First-principles data

r2SCAN+rVV10 gives Sn2GeS6 [R-3] (remark: doubtful) a hole effective mass (harmonic mean over directions) of 1.462 mₑ.
HSE06 hybrid DFT predicts that Ba2Al3InO8 [P3] (remark: doubtful) has a hole effective mass (harmonic mean over directions) of 2.836 mₑ.
r2SCAN meta-GGA predicts that CsKInBi [R3m] (1 GPa) has a hole effective mass (harmonic mean over directions) of 0.651 mₑ.
mBEEF predicts that AlBiSiS [P3m1] (remark: doubtful) has a hole effective mass (harmonic mean over directions) of 0.186 mₑ.
TASK gives PoSe2 [R-3m] a hole effective mass (harmonic mean over directions) of 0.299 mₑ.
DFT (PBEsol) gives CsY2F7 [Cmmm] a hole effective mass (harmonic mean over directions) of 2.771 mₑ.
mBJ predicts that ordered CdSe0.75Te0.25 [Cm] ((100) biaxial strain, ε∥ = +2.4%, ε⊥ = 0) has a hole effective mass (harmonic mean over directions) of 0.453 mₑ.
SCAN predicts that pyrochlore scandium pyrosilicate (sheared by +6.75% between the [001] and [110] axes) (remark: doubtful) has a hole effective mass (harmonic mean over directions) of 1.408 mₑ.
rVV10 predicts that C5H5FIN [P2_1/m] (remark: doubtful) has a hole effective mass (harmonic mean over directions) of 2.142 mₑ.
MS2 gives tripotassium hexafluoroaluminate (K3AlF6) [R-3] (remark: doubtful) a hole effective mass (harmonic mean over directions) of 8.609 mₑ.
r2SCAN+D3(BJ) gives SnF4 [C2/c] (at 4 GPa) (remark: doubtful) a hole effective mass (harmonic mean over directions) of 2.604 mₑ.
v2-sregTM predicts that β-PbO [Pbcm] (at 3 GPa) has a hole effective mass (harmonic mean over directions) of 1.783 mₑ.
rVV10 gives elemental fluorine (F) [Pbca] (remark: doubtful) a hole effective mass (harmonic mean over directions) of 7.069 mₑ.
r2SCAN meta-GGA predicts that CdZn3Se2Te2 [R3m] has a hole effective mass (harmonic mean over directions) of 0.258 mₑ.
DFT (PBEsol) gives CaBeAsH [P3m1] (using the CaBePH cell parameters) a hole effective mass (harmonic mean over directions) of 0.330 mₑ, a G_VRH of 67.14 GPa, a Young's modulus (Voigt–Reuss–Hill average) of 161.4 GPa, a C11 of 221.3 GPa and a C12 of 59.28 GPa.
WC predicts that Cs4Au2PBi [Amm2] has a hole effective mass (harmonic mean over directions) of 0.901 mₑ.